Calculated properties

With mTASK, we obtain for a neutral Al vacancy defect (site 1 of 3) in rhombohedral ordered In0.25Al0.75P (space group R3m) (32-atom cell) (remark: doubtful: the moment doesn't fit the electron count, so bands are partly filled on this k-mesh) a net spin magnetisation per cell of 1.517 Bohr magnetons and a maximum local spin moment of 0.271 Bohr magnetons.

Calculations on Zn incorporated on the Ge sublattice in inverse Heusler CoMn2Ge (1 in 8) with PBEsol+DMFT yield a maximum PM-phase persistent d-shell moment of 2.745 Bohr magnetons and a max. instantaneous d moment of 3.080 Bohr magnetons.

With WC, we obtain for orthorhombic ordered In0.5Al0.5BN2 (space group Pmm2) a calculated widest band gap in the vicinity of the Fermi level of 2.248 eV and a calculated occupied-unoccupied gap of 2.248 eV.

Calculations on the (010) surface of Zr2AlSi2 (space group C2/c) (7.8 Å film) with r²SCAN (remark: doubtful: the k-mesh, or the interpolation on it, may be too coarse) yield a workfunction of 3.8 eV.

With PET-OMat-S (machine-learned potential), we obtain for a neutral Al-on-La antisite defect in orthorhombic Al3Ir2La (space group Cmcm) (24-atom cell, from the pure elements) a formation energy of 2.1 eV.

Calculations on the (100) surface of Au4InSnSb2 (space group I4/mmm) (8.5 Å film) with HSE (remark: doubtful: it includes the strain energy of another functional's geometry) yield a γ_surf of 0.3 J/m^2.

Calculations on the monoclinic Zr5HfN5 (100) surface (space group C2/m) (14.5 Å film) with HSE (remark: doubtful: it includes the strain energy of another functional's geometry) yield a γ_surf of 3.0 J/m^2.

With r²SCAN, we obtain for Hf3CSb (space group Cmcm) a cell volume per atom of 18 Å^3/atom.

With r2SCAN+SOC, we obtain for Mo incorporated on the Au sublattice in rhombohedral Sn4AuNi2 (space group R-3m) (1 in 4) an electronic density of states near the Fermi level (within about 0.4 eV) of 0.401 states/eV per atom.

With r²SCAN, we obtain for the (311) surface of CaTl3 (space group Pm-3m) (5.7 Å film) a mean nearest-neighbour distance of 3.060 Å, a separation of the film's two opposite outermost atomic planes of 3.677 Å and a shortest interatomic contact of 2.967 Å.

With mBEEF, we obtain for the tetragonal Pd3Pt4Ru (100) surface (space group I4/mmm) (9.7 Å film) (remark: doubtful: it includes the strain energy of another functional's geometry) a γ_surf of 2.0 J/m^2.

With r²SCAN, we obtain for the orthorhombic Pd4PtMg (100) surface (space group Cmmm) (5.9 Å film) a mean nearest-neighbour distance of 2.717 Å, a separation of the film's two opposite outermost atomic planes of 3.906 Å and a shortest interatomic contact of 2.692 Å.